Compound & Symmetry & Case & Functional & Result \\
\hline
Mg$_{5}$Zn$_{3}$O$_{8}$ & I4/mmm, #139 & Cd$_{\mathrm{Mg}}$ (site 2 of 2), 1 out of 10 & HSE06 hybrid DFT & calculated largest eigenvalue gap in the neighborhood of the Fermi level 3.142 eV; calculated energy gap between occupied and unoccupied states 3.142 eV \\
HfPdIn$_{2}$ & P4/mmm, #123 & neutral Hf$_{\mathrm{i}}$, supercell size: 32 atoms & r2SCAN+SOC & density of states N(E) averaged over approximately E$_{F}$ ± 0.4 eV 0.433 states/eV per atom \\